| crystal | space group | method | formation energy [eV per atom] |
|---|---|---|---|
| MgMn₅P₃ | Cmcm, No. 63 | DFT-r2SCAN | -0.4 |
| Ni₆PZn | R3̄m, No. 166 | DFT-r2SCAN | -0.2 |
| In₆LaPt | P4/mmm, No. 123 | DFT-r2SCAN | -0.5 |
| IrSnU | P6̄2m, No. 189 | DFT-r2SCAN | -0.7 |